DFT results

When Y3TaO7 (space group Cmmm, orthorhombic) (lattice parameters set to La3TaO7 values) is calculated with PBE, the m_h* (harmonic average over directions) is 1.633 mₑ.
When ScGaAl2N4 (space group P3m1, trigonal) (under biaxial strain of -1.5% in the (0001) plane, other dimensions fixed) is calculated with PBEsol, the m_h* (harmonic average over directions) is 0.798 mₑ, the E_strained − E_unstrained is 7.474 meV atom⁻¹ and the ⟨σ_∥⟩ (tension positive) is -6.884 GPa.
When sulfur monochloride (space group Aea2, orthorhombic) is calculated with r²SCAN+rVV10 (remark: doubtful), the m_h* (harmonic average over directions) is 3.805 mₑ.
We ran LDA+U on CsZnF3 (space group Pm-3m) (remark: doubtful) and found that its m_h* (harmonic average over directions) is 1.397 mₑ.
We ran PBE on Pb2TiHfO6 (space group P4/mmm) (at 2 GPa) and found that its m_h* (harmonic average over directions) is 0.415 mₑ.
We ran LDA on Ga2BAl3N6 (space group P31m, trigonal) (+1% equibiaxial strain in (0001)) and found that its m_h* (harmonic average over directions) is 0.588 mₑ.
When MgZn7O8 (space group Pm, monoclinic) (-1.6% equibiaxial strain in (010)) is calculated with PBE, the m_h* (harmonic average over directions) is 0.587 mₑ, the E_strained − E_unstrained is 3.671 meV atom⁻¹ and the ⟨σ_∥⟩ (tension positive) is -2.720 GPa.
We ran PBEsol on barium ditelluride (space group I4/mcm, tetragonal) (+2% equibiaxial strain in (001)) and found that its m_h* (harmonic average over directions) is 0.387 mₑ, its E_strained − E_unstrained is 5.501 meV atom⁻¹ and its ⟨σ_∥⟩ (tension positive) is 1.186 GPa.
We ran r2SCAN on Zn3S2Se (space group P3m1, trigonal) (+1.5% equibiaxial strain in (0001)) and found that its m_h* (harmonic average over directions) is 0.429 mₑ, its E_strained − E_unstrained is 4.038 meV atom⁻¹ and its ⟨σ_∥⟩ (tension positive) is 2.164 GPa.
When Sr2SnS4 (space group Ama2, orthorhombic) (uniaxially strained by -1% along [100]) is calculated with PBEsol (remark: doubtful), the m_h* (harmonic average over directions) is 0.864 mₑ.
We ran PBEsol on Hg3PO4I (space group P213, cubic) and found that its m_h* (harmonic average over directions) is 2.091 mₑ.
We ran GLLB-SC on ScGaN2 (space group P-4m2, tetragonal) (uniaxially strained by +3% along [100]) and found that its m_h* (harmonic average over directions) is 1.373 mₑ.